| Compound | System | Functional | Remark | Result |
|---|---|---|---|---|
| Si(110) with a single hydrogen atom chemisorbed on each first-layer silicon atom | etch step (*Si)(*SiH)2Si• + SF4(g) → (*Si)(*SiH)2SiF + SF3(g) (the dangling bond taking F from SF4), 1.25 nm² supercell | HSE06-D3(BJ)//r2SCAN+rVV10 | its k-points omit Γ, so the gap may be too wide | calculated HOMO–LUMO gap of the thin slab before the step, including surface states 1.57 eV; energy of the highest occupied state of the initial slab, referenced to vacuum -5.28 eV; vacuum-aligned LUMO level of the starting slab -3.71 eV; calculated thin-slab band gap including surface states at the transition state 1.58 eV |
| α-cristobalite SiO₂(101) slab terminated by 4.9 single Si–OH groups per nm² of surface | etch step (*O)SiF2(CH3) + HF(g) + NH3(g) → *OH + NH3(g) + SiF3(CH3)(g) (HF breaking the last Si-O back bond, with NH3 as the proton's relay), 1.63 nm² supercell | HSE06-D3(BJ)//r2SCAN+rVV10 | the saddle covers only a later part of the step | calculated thin-slab band gap including surface states at the transition state 7.25 eV |